Calculated properties

DFT-PBEsol run on Ta₂FeCu (space group P4/mmm) finished: longitudinal speed of sound in a polycrystal = 4.494 km/s, transverse speed of sound in a polycrystal = 1.835 km/s, elastic Debye temperature = 254.8 K
DFT-PBEsol run on Co₂MnPd (space group P4/nmm) finished: longitudinal speed of sound in a polycrystal = 5.621 km/s, transverse speed of sound in a polycrystal = 3.014 km/s, elastic Debye temperature = 440.0 K
PET-OMat-S (machine-learned potential) run on Y₂PdAg (space group Fm-3m), in the unit cell of Sc₂PdAg finished: longitudinal speed of sound in a polycrystal = 4.896 km/s, transverse speed of sound in a polycrystal = 2.004 km/s, elastic Debye temperature = 252.2 K
DFT-PBEsol run on RhAl (rhodium aluminide) (space group P2₁3), in the unit cell of PdAl finished: longitudinal speed of sound in a polycrystal = 5.862 km/s, transverse speed of sound in a polycrystal = 3.186 km/s, elastic Debye temperature = 436.4 K
BEEF-vdW run on ZrMnRhGe (space group F-43m) finished: longitudinal speed of sound in a polycrystal = 5.590 km/s, transverse speed of sound in a polycrystal = 2.908 km/s, elastic Debye temperature = 392.8 K
CHGNet 0.3.0 (machine-learned potential) run on CdNi₃O₄ (space group Pm-3n) finished: longitudinal speed of sound in a polycrystal = 4.764 km/s, transverse speed of sound in a polycrystal = 2.469 km/s, elastic Debye temperature = 370.4 K
DFT-PBEsol run on CoIr₄Zn (space group P4/mmm) finished: longitudinal speed of sound in a polycrystal = 5.109 km/s, transverse speed of sound in a polycrystal = 2.827 km/s, elastic Debye temperature = 395.1 K
DFT-PBEsol run on Mg4Ir8Al3Si (space group Pm-3m) finished: longitudinal speed of sound in a polycrystal = 5.271 km/s, transverse speed of sound in a polycrystal = 2.968 km/s, elastic Debye temperature = 411.2 K
DFT-r2SCAN run on BaFePtP₂ (space group F222) finished: longitudinal speed of sound in a polycrystal = 4.111 km/s, transverse speed of sound in a polycrystal = 2.245 km/s, elastic Debye temperature = 273.6 K
PET-OMAD-S (machine-learned potential) run on BaBiO₃ (barium bismuth oxide) (space group Pm-3m), under an applied pressure of 2 GPa finished: longitudinal speed of sound in a polycrystal = 5.023 km/s, transverse speed of sound in a polycrystal = 2.748 km/s, elastic Debye temperature = 360.1 K
DFT-PBEsol run on PbN₃Br (space group P2₁/m) finished: longitudinal speed of sound in a polycrystal = 3.388 km/s, transverse speed of sound in a polycrystal = 1.782 km/s, elastic Debye temperature = 227.4 K
MACE-MPA-0 (machine-learned potential) run on LiHfCoGe (space group F-43m) finished: longitudinal speed of sound in a polycrystal = 5.305 km/s, transverse speed of sound in a polycrystal = 2.980 km/s, elastic Debye temperature = 415.7 K
DFT-r2SCAN run on MnFePdNi₅ (space group Amm2) finished: longitudinal speed of sound in a polycrystal = 5.905 km/s, transverse speed of sound in a polycrystal = 3.219 km/s, elastic Debye temperature = 471.3 K
PET-OMat-S (machine-learned potential) run on CoInSn (space group F-43m) finished: longitudinal speed of sound in a polycrystal = 4.073 km/s, transverse speed of sound in a polycrystal = 2.069 km/s, elastic Debye temperature = 254.7 K
GFN1-xTB (tight binding) run on Ag₇Cu (space group Fm-3m) finished: longitudinal speed of sound in a polycrystal = 3.881 km/s, transverse speed of sound in a polycrystal = 1.574 km/s, elastic Debye temperature = 201.1 K
DFT-PBEsol run on EuAg (space group Pnma) finished: longitudinal speed of sound in a polycrystal = 2.831 km/s, transverse speed of sound in a polycrystal = 1.476 km/s, elastic Debye temperature = 163.8 K
DFT-PBEsol run on Zr2Co3NiSi4 (space group C222) finished: longitudinal speed of sound in a polycrystal = 7.134 km/s, transverse speed of sound in a polycrystal = 4.012 km/s, elastic Debye temperature = 562.3 K
PET-OMat-S (machine-learned potential) run on ReNiSn (space group F-43m), on the lattice of MnNiSn finished: longitudinal speed of sound in a polycrystal = 4.259 km/s, transverse speed of sound in a polycrystal = 1.911 km/s, elastic Debye temperature = 249.5 K
SevenNet-l3i5 (machine-learned potential) run on EuCoZn₃ (space group Pm-3m) finished: longitudinal speed of sound in a polycrystal = 3.651 km/s, transverse speed of sound in a polycrystal = 1.879 km/s, elastic Debye temperature = 231.3 K
EAM (force field) run on Pd₃Al (space group Pm-3m) finished: longitudinal speed of sound in a polycrystal = 4.713 km/s, transverse speed of sound in a polycrystal = 2.137 km/s, elastic Debye temperature = 289.8 K
DFT-PBEsol run on AlB2-type chromium diboride (space group P6/mmm) finished: longitudinal speed of sound in a polycrystal = 9.040 km/s, transverse speed of sound in a polycrystal = 5.080 km/s, elastic Debye temperature = 864.6 K; vs expt.: Debye temperature = 690 K (calorimetric, corrected for antiferromagnetic magnon contribution, low-temperature heat capacity)
DFT (LDA) run on PbO (plumbous oxide) (space group Fm-3m) finished: longitudinal speed of sound in a polycrystal = 3.781 km/s, transverse speed of sound in a polycrystal = 1.847 km/s, elastic Debye temperature = 241.5 K
DFT-PBEsol run on Ga₆PAs₅ (space group C2) finished: longitudinal speed of sound in a polycrystal = 5.060 km/s, transverse speed of sound in a polycrystal = 2.953 km/s, elastic Debye temperature = 346.9 K
DFT-r2SCAN run on MoC (molybdenum monocarbide) (space group P6₃/mmc) finished: longitudinal speed of sound in a polycrystal = 7.408 km/s, transverse speed of sound in a polycrystal = 3.530 km/s, elastic Debye temperature = 516.6 K; vs expt.: MoC (phase not stated): Debye temperature = 620 K